{"compound": "otherwise H-covered Si(001)-2×1", "system": "band of the symmetric Ge-Si stretch of Si bonded to two Cl and two Ge (mixed with the symmetric Si-Cl stretch of Cl bonded to Si; motion of the slab's own bonds; one mode per cell) at the reacting site after the step SiCl2(g) → SiCl2* (at the two atoms of one dimer (bare Ge and bare Ge)), 2.4 nm² cell", "method": "GGA-PBEsol", "remark": "not checked against measurements; the product may have lower forms; less sure, as it couples to atoms that were held; rough, from few k-points", "integrated IR absorption intensity per cell, summed over both in-plane polarisations [km/mol]": 0.0}
{"compound": "amorphous SiO2 with 4.1 OH/nm²", "system": "band of the rock of CH3 bonded to Si (mixed with the antisymmetric Si-C stretch of CH3 bonded to Si; the 2nd highest in wavenumber of 3 such; 2 modes per cell) at the reacting site after the step O-H* + SiMe3(OEt) → O-SiMe3* + EtOH, 1.5 nm² surface cell", "method": "GGA-PBEsol", "remark": "not checked against measurements; one small patch, and a learned potential made the glass; the product may have lower forms", "IR intensity per cell with the field normal to the surface [km/mol]": 6.5}